Computed values

compound, case, functional, remark, reactive adsorption energy from the gas (negative if exothermic) [eV]
atomic O adsorbed on α-cristobalite SiO2(101) with 4.9 Cl per nm², "coverage 0.61 per nm², reacted: OCl (with Cl from the surface, on Si)", HSE06-D3//r2SCAN+rVV10, not checked against measurements; other products may be lower, -2.55